Computed values

| Formula | System | Method | Remark | In 3d BE shift vs. mean In BE of the defect-free film [eV] |
|---|---|---|---|---|
| a-In-Zn-O (cation ratio In:Zn = 5:1) | In atom (neighbours O at 2.16, 2.16, 2.17, 2.20 and 2.22 Å; H at 1.85 Å; nearest metal Zn at 3.08 Å; 1.85 Å from the defect) at interstitial H (charge -1; as H on metal; nearest metals In at 1.9 Å, In at 1.9 Å, In at 3.1 Å, In at 3.3 Å and Zn at 3.4 Å) | HSE06 ΔSCF on r2SCAN geometries | not checked against measurements; a learned potential made the glass; usually not the lowest form at this charge; without the cell's charged background, about 0.2 eV higher per unit of positive charge | -0.35 |